Calculated properties

V_O–N complex near the a-Al2O3/a-In3GaZn2O8 interface, 0.4 Å from interface 2 on the amorphous Al2O3 side
functional: r2SCAN
remark: one site in one model; one charge is only metastable; includes a wider rearrangement of the stack; the same calculation in HSE06 missed its lab check
+2/+1 CTL referenced to the VBM of amorphous In3GaZn2O8: 1.63 eV

an O vacancy with added 2 F near the interface of amorphous HfO2 on amorphous In3GaZn2O8, 0.0 Å into the amorphous HfO2 from interface 2
functional: HSE06
remark: one site in one model; the glass itself may hold the carrier; this method missed its lab check
+2/0 CTL referenced to the VBM of amorphous In3GaZn2O8: 0.64 eV